DFT results

According to DFT-r2SCAN, the polar Pca2₁ phase of HfO2 with 12.5 cat.% Lu and 12.5 cat.% Nb (zero stress, single Hf24Lu4Nb4O64 SQS, single domain, axis 1 ∥ long axis, axis 3 ∥ P (fluorite reference)) (remark: not checked against measurements) has an elastic constant C44 of 90 GPa, an elastic constant C55 of 83 GPa and an elastic constant C66 of 126 GPa.